First-principles data

We ran GGA-PBEsol on rhombohedral BeCdSSe(11-20) (R3m) (7.7 Å thick film) and found that its IP is 6.05 eV.
When a neutral N-on-Al antisite in AlGaN2 (P3m1) (36-atom cell, from the pure elements) is calculated with GGA-PBE (remark: doubtful: it includes the strain energy of another functional's geometry), the E_f is 9.22 eV.